According to PET-OMat-S (machine-learned potential), intermetallic LaSc (#123) (remark: without LO-TO splitting) has a highest zone-center phonon frequency of 154 cm⁻¹.
At the GGA-PBE level, potassium lead selenide (K₂Pb₂Se₅) (#15) (remark: doubtful) shows a hole mass (harmonic mean over directions) of 0.754 m_e.
At the PBE+D3(BJ) level, ReS₂Se₂W (#187) shows a density of states within about 0.2 eV of the Fermi level of 0.378 states/eV per atom.
According to TPSS, a sheet of In2S3 (on the lattice of Sb2S3) has a computed band gap of 1.92 eV.